Simulation summary

[r2SCAN on HSE06 geometries] GaN, Pt at an interstitial site (Pt_i), charge +3, spin 1/2, about C1 symmetry, nucleus: N with 4 Ga at 1.96 to 2.03 Å and 1 Pt at 2.39 Å, 2.39 Å from the atom with the most spin (remark: this charge is never the stable one; the sign means little, as η is near 1): CQ(¹⁴N) = 1.25 MHz
[r2SCAN on HSE06 geometries] AlN, Au replacing Al (Au_Al), charge +2, spin 1, about C3v symmetry, nucleus: N with 4 Al at 1.87 to 1.90 Å, 2.91 Å from the atom with the most spin, mean of 6 alike: CQ(¹⁴N) = 0.13 MHz, integrated spin magnetization in the atom's Voronoi volume = 0.042 electrons
[r2SCAN on HSE06 geometries] β-Si3N4 (P6_3/m, no. 176), Si-on-N antisite defect neighboring Ti replacing Si (Si_N–Ti_Si), charge 0, spin 1/2, on the N site with 3 Si at a mean 1.73 Å, about Cs symmetry, nucleus: N with 3 Si at 1.75 to 1.85 Å and 1 Ti at 2.35 Å, 2.35 Å from the atom with the most spin: CQ(¹⁴N) = -1.15 MHz, integrated spin magnetization in the atom's Voronoi volume = 0.009 electrons
[r2SCAN on HSE06 geometries] α-quartz GeO2, N replacing O neighboring N replacing O (N_O–N_O), charge -1, spin 1/2, about C1 symmetry, nucleus: N with 2 Ge at 1.75 Å, part of the defect, 2.83 Å from the atom with the most spin (remark: this charge is never the stable one): CQ(¹⁴N) = -3.67 MHz, integrated spin magnetization in the atom's Voronoi volume = 0.117 electrons
[r2SCAN on HSE06 geometries] Si2N2O (Cmc2_1, no. 36), Al replacing Si neighboring a N-on-O antisite defect (Al_Si–N_O), charge 0, spin 1, about C1 symmetry, nucleus: N with 2 Si at 1.69 Å and 1 Al at 1.79 Å, 2.89 Å from the atom with the most spin, mean of 2 alike (remark: the sign means little, as η is near 1): CQ(¹⁴N) = -1.12 MHz
[PBEsol on HSE06 geometries] cubic BN, O replacing N neighboring a N vacancy (O_N–V_N), charge +1, spin 1/2, about Cs symmetry, nucleus: N with 4 B at 1.54 to 1.56 Å, 2.54 Å from the atom with the most spin, mean of 2 alike (remark: this charge is never the stable one; the sign means little, as η is near 1): CQ(¹⁴N) = -0.24 MHz
[PBEsol on HSE06 geometries] monoclinic ZrO2 (P2_1/c, no. 14), N replacing O neighboring Si replacing Zr (N_O–Si_Zr), charge +2, spin 1/2, on the O site with 3 Zr at a mean 2.09 Å, about C1 symmetry, nucleus: N with 1 O at 1.36 Å, 1 Si at 1.84 Å and 1 Zr at 2.24 Å, part of the defect and with the most spin (remark: the sign means little, as η is near 1): CQ(¹⁴N) = -4.65 MHz